At the r2SCAN+rVV10 level, CoRhTe4 in P2/m shows an unscreened Drude plasma energy of 4.44 eV, an unscreened plasma energy (minimum over polarisation directions) of 3.38 eV, a lowest-energy plasmon of 18.96 eV, a solar absorptance of an opaque sample of 43 %, a VLT (10 nm film) of 22 % and a width of the hyperbolic frequency range of 0.00 eV. According to r2SCAN, Cu1 La6 Sn2 in P-62m, hexagonal has an E_form of -0.52 eV per atom.